Computed values

| crystal | space group | system | theory | remark | result |
|---|---|---|---|---|---|
| VNiGe | P63mc, No. 186 | Cr_{V} defect, 1 out of 12 | PBEsol+DMFT | - | largest screened d-shell local moment in the paramagnetic phase 2.688 μ_B; largest equal-time local magnetic moment of any d shell 3.139 μ_B |
| MoOI2Cl2 | P1 | - | PBEsol+DMFT | - | largest screened d-shell local moment in the paramagnetic phase 0.082 μ_B; largest equal-time local magnetic moment of any d shell 1.697 μ_B; quasiparticle mass enhancement factor m*/m_b 1.076 |
| KVS2O8 | C2/m | neutral Cu interstitial, 36-atom cell | PBEsol+DMFT | - | largest screened d-shell local moment in the paramagnetic phase 2.946 μ_B; largest equal-time local magnetic moment of any d shell 3.036 μ_B |
| TaWCr2 (110) surface | Fm-3m, No. 225 | thickness t = 4.3 Å | PBEsol+DMFT | - | largest screened d-shell local moment in the paramagnetic phase 0.500 μ_B; largest equal-time local magnetic moment of any d shell 2.061 μ_B; quasiparticle mass enhancement factor m*/m_b 1.355 |
| Ti2CrRh | P4/mmm | - | PBEsol+DMFT | - | largest screened d-shell local moment in the paramagnetic phase 0.488 μ_B; largest equal-time local magnetic moment of any d shell 2.045 μ_B; quasiparticle mass enhancement factor m*/m_b 1.338 |
| W2V2S5Te3 | P3m1, No. 156 | neutral Cu_{i} defect, simulation box of 36 atoms | PBEsol+DMFT | - | largest screened d-shell local moment in the paramagnetic phase 0.661 μ_B; largest equal-time local magnetic moment of any d shell 1.962 μ_B |
| HfCo2Al | Fm-3m, No. 225 | Ta_{Hf} defect, 1 out of 8 | PBEsol+DMFT | - | largest screened d-shell local moment in the paramagnetic phase 0.382 μ_B; largest equal-time local magnetic moment of any d shell 1.422 μ_B |
| Ta3Ni2 | I4/mmm, No. 139 | - | PBEsol+DMFT | - | largest screened d-shell local moment in the paramagnetic phase 0.046 μ_B; largest equal-time local magnetic moment of any d shell 1.042 μ_B; quasiparticle mass enhancement factor m*/m_b 1.085 |
| MnFe2Pt | I4/mmm | (100) surface, 3.6 Å film | PBEsol+DMFT | not the ground state | largest screened d-shell local moment in the paramagnetic phase 4.036 μ_B; largest equal-time local magnetic moment of any d shell 4.106 μ_B |
| Fe3Al5 (110) surface | P4/mmm, No. 123 | thickness t = 4.1 Å | PBEsol+DMFT | - | largest screened d-shell local moment in the paramagnetic phase 1.710 μ_B; largest equal-time local magnetic moment of any d shell 2.258 μ_B; quasiparticle mass enhancement factor m*/m_b 3.650 |
| RuPtO4 | P21/c, No. 14 | - | PBEsol+DMFT | - | largest screened d-shell local moment in the paramagnetic phase 1.006 μ_B; largest equal-time local magnetic moment of any d shell 1.729 μ_B |
| PdGeS3 | Cmc21 | - | PBEsol+DMFT | - | largest screened d-shell local moment in the paramagnetic phase 0.000 μ_B; largest equal-time local magnetic moment of any d shell 0.839 μ_B |
| Co3Pd | - | (0001) surface slab, ≈8 Å thick, Pd → W substitution at the outermost Pd sites | PBEsol+DMFT | - | largest screened d-shell local moment in the paramagnetic phase 0.769 μ_B; largest equal-time local magnetic moment of any d shell 1.617 μ_B; quasiparticle mass enhancement factor m*/m_b 2.220 |
| Ca2MnWN4 | Pmn21, No. 31 | neutral V_{N} defect (site 2 of 3), simulation box of 32 atoms | PBEsol+DMFT | - | largest screened d-shell local moment in the paramagnetic phase 4.685 μ_B; largest equal-time local magnetic moment of any d shell 4.721 μ_B |
| Rh8Al5Ga3 | P1, No. 1 | - | PBEsol+DMFT | - | largest screened d-shell local moment in the paramagnetic phase 0.048 μ_B; largest equal-time local magnetic moment of any d shell 1.148 μ_B |
| MnNiSn | F-43m | Co substituting for Ni, 1 in 8 | PBEsol+DMFT | - | largest screened d-shell local moment in the paramagnetic phase 3.459 μ_B; largest equal-time local magnetic moment of any d shell 3.633 μ_B |
| CaLaCo4As4 | P4/mmm, No. 123 | - | PBEsol+DMFT | - | largest screened d-shell local moment in the paramagnetic phase 0.433 μ_B; largest equal-time local magnetic moment of any d shell 1.422 μ_B; quasiparticle mass enhancement factor m*/m_b 1.749 |
| Nb2W (001) surface | I4/mmm, No. 139 | thickness t = 9.7 Å | PBEsol+DMFT | - | largest screened d-shell local moment in the paramagnetic phase 0.267 μ_B; largest equal-time local magnetic moment of any d shell 1.792 μ_B; quasiparticle mass enhancement factor m*/m_b 1.131 |
| Sc2Co12P7 | P-6, No. 174 | neutral Co_{Sc} defect (12-fold site), simulation box of 42 atoms | PBEsol+DMFT | - | largest screened d-shell local moment in the paramagnetic phase 0.823 μ_B; largest equal-time local magnetic moment of any d shell 1.624 μ_B |
| α-NiMoO4 | C2/m | Pd substituting for Ni (site 2 of 2), 1 in 4 | PBEsol+DMFT | - | largest screened d-shell local moment in the paramagnetic phase 1.849 μ_B; largest equal-time local magnetic moment of any d shell 1.898 μ_B |
| α-Cr5Al8 | R3m, No. 160 | Mn_{Cr} defect (next to 3 Al and 9 Cr), 1 out of 10 | PBEsol+DMFT | - | largest screened d-shell local moment in the paramagnetic phase 0.968 μ_B; largest equal-time local magnetic moment of any d shell 2.220 μ_B |
| Ru2Co3 | - | (001) surface slab, ≈13-Å-thick layer, film plane {110} in the underlying cubic frame, outermost Ru exchanged for Cu | PBEsol+DMFT | - | largest screened d-shell local moment in the paramagnetic phase 1.111 μ_B; largest equal-time local magnetic moment of any d shell 1.710 μ_B; quasiparticle mass enhancement factor m*/m_b 2.422 |
| Ti3In (111) surface | Pm-3m, No. 221 | thickness t = 4.7 Å | PBEsol+DMFT | - | largest screened d-shell local moment in the paramagnetic phase 0.415 μ_B; largest equal-time local magnetic moment of any d shell 1.728 μ_B; quasiparticle mass enhancement factor m*/m_b 1.328 |
| Hf2MnCo3 | P63/mmc, No. 194 | - | PBEsol+DMFT | not the ground state | largest screened d-shell local moment in the paramagnetic phase 1.090 μ_B; largest equal-time local magnetic moment of any d shell 2.295 μ_B |
| Co5NiSe8 | I-4m2, No. 119 | neutral V_{Se} defect (next to 4 Co), simulation box of 28 atoms | PBEsol+DMFT | - | largest screened d-shell local moment in the paramagnetic phase 1.703 μ_B; largest equal-time local magnetic moment of any d shell 1.891 μ_B |
| FeCo2Ga | Fm-3m, No. 225 | Na_{Fe} defect, 1 out of 8 | PBEsol+DMFT | - | largest screened d-shell local moment in the paramagnetic phase 2.575 μ_B; largest equal-time local magnetic moment of any d shell 2.786 μ_B |
| Mn3SnN | Cmcm | - | PBEsol+DMFT | - | largest screened d-shell local moment in the paramagnetic phase 2.724 μ_B; largest equal-time local magnetic moment of any d shell 3.099 μ_B |
| Sr3RuFe2O9 | P-3m1, No. 164 | Mn_{Fe} defect, 1 out of 6 | PBEsol+DMFT | - | largest screened d-shell local moment in the paramagnetic phase 4.214 μ_B; largest equal-time local magnetic moment of any d shell 4.312 μ_B |
| V2W3N5 | P-6m2, No. 187 | neutral Vac_{V} defect, simulation box of 40 atoms | PBEsol+DMFT | - | largest screened d-shell local moment in the paramagnetic phase 0.504 μ_B; largest equal-time local magnetic moment of any d shell 1.756 μ_B |
| tetragonal Fe2B | I4/mcm, No. 140 | Ge_{Fe} defect, 1 out of 16 | PBEsol+DMFT | - | largest screened d-shell local moment in the paramagnetic phase 1.188 μ_B; largest equal-time local magnetic moment of any d shell 2.064 μ_B |
| PdNi5 | P-6m2, No. 187 | - | PBEsol+DMFT | - | largest screened d-shell local moment in the paramagnetic phase 0.470 μ_B; largest equal-time local magnetic moment of any d shell 1.049 μ_B; quasiparticle mass enhancement factor m*/m_b 2.554 |
| CaCrO3 | - | (001) surface slab, ≈8 Å thick, O → Se substitution at the outermost O sites | PBEsol+DMFT | - | largest screened d-shell local moment in the paramagnetic phase 2.817 μ_B; largest equal-time local magnetic moment of any d shell 2.994 μ_B |